At the DFT-HSE06 level, Pb4SSe2Te (R3m) (-1.5% biaxial strain in the (11-20) plane) (remark: without LO-TO splitting) shows a highest optical phonon frequency at Γ of 205 cm^-1.
According to DFT-r2SCAN, Rb2GaAlO4 (I-4, tetragonal) has a V/N of 15.9 Å³ per atom.
According to DFT-PBEsol, YHfPt4Ge2 (P-6m2, hexagonal) has an E_f of -0.95 eV per atom.
According to DFT-r2SCAN, LiAuPbTe2 (P2/c) has an average distance d_avg from Li to the 8 nearest atoms of 3.094 angstrom.